First-principles data

| Crystal | Symmetry | System | Theory | Remark | Isotropic ²⁷Al hyperfine coupling a [MHz] | Axial ²⁷Al hyperfine coupling b (A∥ = a + 2b) [MHz] |
|---|---|---|---|---|---|---|
| α-Al2O3 | R-3c | Hf on Al's site next to a vacancy of Al, charge -3, spin 1/2, about C1 symmetry, nucleus: Al with 6 O at 1.85 to 2.01 Å, 3.62 Å from the atom with the most spin | r2SCAN on HSE06 geometries | the isotropic part lacks core polarization | 30.1 | 1.53 |
| wurtzite AlN | P63mc | O on N's site next to Zr on Al's site, charge -1, spin 1/2, about Cs symmetry, nucleus: Al with 4 N at 1.85 to 1.89 Å, 3.32 Å from the atom with the most spin, mean of 2 alike | r2SCAN on HSE06 geometries | the isotropic part lacks core polarization | 24.7 | 1.43 |